First-principles data

We ran PBEsol on the neutral $\mathrm{V_{In}}$ defect in Sc$_2$InN$_3$ (P2$_1$/m, no. 11) (24-atom host supercell) and found that its mean outward shift of the defect site's first shell of neighbours is 0.092 Å and its largest shift of a host atom is 0.110 Å. We ran PBEsol on the neutral $\mathrm{V_{Mg}}$ defect (site 1 of 2) in Mg$_4$GeSiO$_8$ (P3m1, no. 156) (28-atom host supercell) and found that its mean outward shift of the defect site's first shell of neighbours is 0.136 Å and its largest shift of a host atom is 0.163 Å. We ran r²SCAN on the neutral $\mathrm{V_{Si}}$ defect (site 9 of 11) in Ge$_3$Si$_{11}$ (Cm, no. 8) (56-atom host supercell) and found that its mean outward shift of the defect site's first shell of neighbours is -0.237 Å and its largest shift of a host atom is 0.325 Å. We ran PBEsol on the neutral $\mathrm{C_{Si}}$ defect (site 2 of 2) in GeSiC$_2$ (P3m1, no. 156) (32-atom host supercell) and found that its mean outward shift of the defect site's first shell of neighbours is -0.190 Å and its largest shift of a host atom is 0.220 Å. We ran r²SCAN on the neutral $\mathrm{V_{Sb}}$ defect (site 1 of 5) in In$_3$Al$_3$AsSb$_5$ (Pmm2, no. 25) (24-atom host supercell) and found that its mean outward shift of the defect site's first shell of neighbours is -0.262 Å and its largest shift of a host atom is 0.911 Å. We ran PBEsol on the neutral $\mathrm{S_{Se}}$ defect in Zn$_3$S$_2$Se (R3m, no. 160) (24-atom host supercell) and found that its mean outward shift of the defect site's first shell of neighbours is -0.082 Å and its largest shift of a host atom is 0.095 Å. We ran PBEsol on the neutral $\mathrm{V_{O}}$ defect in K$_4$IrO$_4$ (I4/m, no. 87) (36-atom host supercell) and found that its mean outward shift of the defect site's first shell of neighbours is 0.416 Å and its largest shift of a host atom is 0.542 Å. When the neutral $\mathrm{V_{Co}}$ defect in Ti$_2$IrCo (P4/mmm, no. 123) (32-atom host supercell) is calculated with PBE, the mean outward shift of the defect site's first shell of neighbours is -0.057 Å and the largest shift of a host atom is 0.116 Å. We ran PBE on the neutral $\mathrm{S_{Ni}}$ defect in NiS (P$\bar{3}$m1, no. 164) (36-atom host supercell) and found that its mean outward shift of the defect site's first shell of neighbours is 0.068 Å and its largest shift of a host atom is 0.093 Å. We ran PBEsol on a neutral Al vacancy (site 4 of 4) in Ga2Al4PAs5 (Cm) (36-atom cell) and found that its mean outward shift of the defect site's first shell of neighbours is -0.187 Å and its largest shift of a host atom is 0.210 Å. When the neutral $\mathrm{V_{P}}$ defect (next to 4 Al) in In$_3$Al$_3$P$_2$Sb$_4$ (P3m1, no. 156) (36-atom host supercell) is calculated with PBE, the mean outward shift of the defect site's first shell of neighbours is -0.016 Å and the largest shift of a host atom is 0.926 Å. When the neutral $\mathrm{V_{Al}}$ defect in ZnInAlO$_4$ (R3m, no. 160) (49-atom host supercell) is calculated with PBE, the mean outward shift of the defect site's first shell of neighbours is 0.307 Å and the largest shift of a host atom is 0.369 Å. When the neutral $\mathrm{V_{Ti}}$ defect (site 1 of 3) in HfTi$_3$O$_8$ (P2, no. 3) (24-atom host supercell) is calculated with PBEsol, the mean outward shift of the defect site's first shell of neighbours is 0.194 Å and the largest shift of a host atom is 0.390 Å. We ran PBEsol on the neutral $\mathrm{V_{Mo}}$ defect (site 1 of 2) in MoP (P6$_3$/mmc, no. 194) (32-atom host supercell) and found that its mean outward shift of the defect site's first shell of neighbours is -0.083 Å and its largest shift of a host atom is 0.085 Å. When the neutral $\mathrm{Co_{Al}}$ defect in CuCoAl$_2$ (P4/mmm, no. 123) (32-atom host supercell) is calculated with LDA, the mean outward shift of the defect site's first shell of neighbours is -0.024 Å and the largest shift of a host atom is 0.079 Å. When a neutral Si-on-Ni antisite (next to 2 Co, 4 Ge, 2 Ni and 2 Si) in CoNi3SiGe3 (Pm) (32-atom cell) is calculated with r²SCAN, the mean outward shift of the defect site's first shell of neighbours is 0.055 Å and the largest shift of a host atom is 0.233 Å.